First-principles data

α-quartz SiO<sub>2</sub> in P3<sub>2</sub>21, #154, H<sub>i</sub>-Mg<sub>Si</sub>, defect charge -1, C1 point symmetry by RPBE at r2SCAN's lattice => bond length H-O (at the defect, 72-site cell, one k-point) 0.979 Å, distance H···O (to the nearest acceptor that the defect's H faces, 72-site cell, one k-point) 2.39 Å
wurtzite Al<sub>0.75</sub>Sc<sub>0.25</sub>N with Si on 2.08% of the cation sites and C on 2.08% of the anion sites, stress-free, Al<sub>35</sub>Sc<sub>12</sub>SiCN<sub>47</sub> SQS supercell, one configuration, monodomain by r2SCAN (remark: not checked against measurements) => piezoelectric constant e33 2.23 C/m², piezoelectric constant e31 -0.71 C/m², piezoelectric constant e15 -0.25 C/m², piezoelectric constant e31,f of a clamped film -1.85 C/m²